DFT results

δ-titanium(II) hydride (111) (7.6 Å slab) was studied in LDA (remark: doubtful: the average over energy may be far from the value at the Fermi level itself, and can even change the other way), where its N(E) within ~0.2 eV of E<sub>F</sub> equals 0.765 states/eV per atom.
Within r2SCAN+rVV10, the (110) surface of Zr4VCN4 (I4mm) (4.5 Å film) is found to have a total magnetic moment per atom of 0.20 μB per atom.
full-Heusler AlCo<sub>2</sub>Mn was studied in PBEsol+DMFT, where its highest long-lived on-site d-electron moment in the paramagnetic (PM) phase equals 3.186 μB and its largest instantaneous d-shell magnetic moment equals 3.419 μB.
Within r2SCAN+D3(BJ)-ATM+SOC, VNb<sub>2</sub>C<sub>2</sub> (001) (C2/m, monoclinic) (5.5 Å slab) is found to have a vacuum work function of 3.26 eV.
Within PBEsol, CuPd<sub>3</sub> (0001) (P6<sub>3</sub>/mmc, hexagonal) (6.7 Å slab) is found to have a specific surface energy of 1.61 J m⁻².
A neutral Zn vacancy defect (Vac<sub>Zn</sub>) in Zn<sub>3</sub>Cu<sub>2</sub>AuHf<sub>3</sub> (P31m, trigonal) (calculated in a cell of 27 atoms) was studied in r²SCAN, where its N(E) within ~0.4 eV of E<sub>F</sub> equals 0.627 states/eV per atom.
Within LDA, Al<sub>3</sub>PdIrNiZr<sub>3</sub> (P-6, hexagonal) is found to have a N(E) within ~0.4 eV of E<sub>F</sub> of 0.477 states/eV per atom.
In<sub>4</sub>Sr<sub>3</sub>Ge<sub>2</sub> (110) (C2/m, monoclinic) (12.9 Å slab) was studied in PET-OMat-S (machine-learned potential), where its specific surface energy equals 0.57 J m⁻².
O at the N position (O<sub>N</sub>) (site 1 of 3) in Hf<sub>4</sub>ScN<sub>5</sub> (C2/m, monoclinic) (site fraction 1/15) was studied in PBEsol, where its N(E) within ~0.4 eV of E<sub>F</sub> equals 0.289 states/eV per atom.
Within PBEsol, a neutral Ta vacancy defect (Vac<sub>Ta</sub>) (site 1 of 3) in a sheet of WTa<sub>3</sub>Se<sub>8</sub> (calculated in a cell of 36 atoms) is found to have a vacuum work function of 5.28 eV.
BiCaSbO<sub>4</sub> (C2/m, monoclinic) was studied in mBJ, where its hole conductivity effective mass (directional harmonic mean) equals 2.574 m0.
The (11-20) surface of YInSe2 (R3m) (8.1 Å film) was studied in LDA (remark: doubtful: it includes the strain energy of another functional's geometry), where its specific surface energy equals 0.63 J m⁻².